First-principles data

Compound & Space group & Case & Functional & Remark & Ionization energy [eV] \\
\hline
WSeS & P$\bar{3}$m1 & nanosheet, 2 layers & optB88-vdW & - & 5.7 \\
(10$\bar{1}$0)-oriented wurtzite CuH surface & - & 4.9 Å film & GGA-PBE & - & 4.2 \\
ordered GaSe$_{0.25}$S$_{0.75}$ & - & nanosheet & PBE+D4 & doubtful & 6.0 \\
ZnK4P2 & R-3m & (11-20) slab, 14.1 Å film & HSE06@PBE & - & 3.2 \\